{"formula": "SiH₂F(ads) → SiH₂(ads) + F(ads) on the Ru(0001) surface", "xc": "r²SCAN+rVV10//rev-vdW-DF2", "remark": "the same calculation in rev-vdW-DF2 missed its lab check", "barrier height from the adsorbed reactant to the transition state [eV]": 1.59}
{"formula": "the reaction CH2CCHCCH* → CH2CCH* + CHC* on Mo(111)", "xc": "r²SCAN+rVV10//rev-vdW-DF2", "remark": "the same calculation in rev-vdW-DF2 missed its lab check", "barrier height from the adsorbed reactant to the transition state [eV]": 0.64, "apparent activation energy relative to the gas-phase reactant [eV]": -5.15}